Computed values

- PuNi3-type YNi<sub>3</sub> (01-12): r²SCAN surface energy 1.82 J/m2
- terbium(III) arsenate (1 0 0) (#141): r²SCAN surface energy 0.72 J/m2
- Hf<sub>4</sub>ZrN<sub>5</sub> (0 0 1) (#87): GGA-PBEsol surface energy 1.68 J/m2
- TaNbO<sub>2</sub>N<sub>2</sub> (1 1 1) (#4): r²SCAN surface energy 1.50 J/m2
- Dy<sub>2</sub>Fe<sub>14</sub>Al<sub>3</sub> (11-23) (#166): r²SCAN surface energy 1.85 J/m2
- magnesium orthovanadate (1 1 0) (#64): r²SCAN surface energy 1.03 J/m2
- YAG (yttrium aluminum garnet), (1 0 0) surface plane: r²SCAN surface energy 1.83 J/m2
- double perovskite barium magnesium tungstate (1 1 0): r2SCAN+rVV10 surface energy 1.37 J/m2
- NbW2Mo8 (C2/m), (20-1) surface: r²SCAN surface energy 3.33 J/m2
- Ti<sub>3</sub>PtC<sub>2</sub> (10-10) (#194): r²SCAN surface energy 2.03 J/m2
- K<sub>2</sub>Cd<sub>3</sub>SnP<sub>4</sub> (3 1 -1) (#8): r²SCAN surface energy 0.36 J/m2
- NaCd<sub>3</sub>O<sub>4</sub> (2 0 1) (#65): r²SCAN surface energy 0.66 J/m2
- Rb<sub>4</sub>HfO<sub>4</sub> (1 1 0) (#14): r²SCAN surface energy 0.41 J/m2
- Zn<sub>3</sub>InAlSe<sub>6</sub> (02-21) (#146): r2SCAN+rVV10 surface energy 0.65 J/m2
- Li3Pd4Sb (I4/mmm), (114) surface: r²SCAN surface energy 0.97 J/m2
- Zr2Al3 (Fdd2), (010) surface: r²SCAN surface energy 2.07 J/m2
- GeSiTe3 (P-31m), (0001) surface: r2SCAN+D4 surface energy 0.14 J/m2
- LaNi<sub>4</sub>Cu (11-21) (#187): r²SCAN surface energy 1.72 J/m2
- cesium tungstate (0 1 0) (#62): r2SCAN+rVV10 surface energy 0.33 J/m2
- La<sub>3</sub>GdO (1 1 1) (#221): r2SCAN+rVV10 surface energy 0.99 J/m2
- Ho2Pt8B (Amm2), (160) surface: r²SCAN (remark: perhaps lowered by a distortion) surface energy 1.59 J/m2
- Cs<sub>3</sub>ReO<sub>4</sub> (1 0 1) (#121): r2SCAN+rVV10 (remark: perhaps lowered by a distortion) surface energy 0.35 J/m2
- Mn<sub>3</sub>Ni<sub>5</sub> (2 2 1) (#65): r²SCAN surface energy 2.17 J/m2
- Zr<sub>2</sub>ON<sub>2</sub> (0 0 1) (#12): r2SCAN+rVV10 surface energy 1.79 J/m2